Calculated properties

Cr at the Σ11 (113)[1-10] symmetric tilt grain boundary of fcc Ir, one solute atom per 0.86 nm² by r2SCAN (remark: only its sign was checked against measurements) → effect of solute on work of separation, per solute atom, Rice-Wang (positive = cohesion-enhancing, negative = embrittling), ground-state solute site on either fracture surface -0.15 eV, change in work of separation per area, solute in the most favourable surface site on either side of the fracture -0.03 J m⁻²
vapor-phase ligand-exchange reaction of Nb(N(CH3)2)5 with SiH2Cl2 to Nb(N(CH3)2)4Cl + SiH2ClN(CH3)2 by PBE0-D3(BJ)//ωB97X-D3(BJ) (remark: not checked against measurements) → ΔH‡(298 K) relative to separated reactants on the singlet surface 12.6 kJ/mol
adsorbate-free amorphous InGaZnO4, band of the antisymmetric C-H stretch of CH3 bonded to Ga (2 modes per cell) at the reacting site after the step AlMe2* → AlMe* + Me* (earlier: AlMe3 monomer dissociates at its bond to Me), 1.2 nm² cell by PBEsol (remark: not checked against measurements; one small patch, and a learned potential made the glass; the product may have lower forms) → IR band intensity per simulation cell (electric field along the surface normal) 0.3 km/mol
monoclinic ZrO2 in P21/c, C on O's site next to Mg on Zr's site, charge +1, spin 1/2, on the O site with 3 Zr at a mean 2.09 Å, about C1 symmetry, nucleus: Zr with 6 O at 2.02 to 2.33 Å and 1 C at 2.36 Å, 2.36 Å from the atom with the most spin by HSE06 (remark: this charge is never the stable one; the isotropic part is numerically unsure by about 3 MHz; the isotropic part lacks core polarization) → ⁹¹Zr isotropic hyperfine coupling constant -2.35 MHz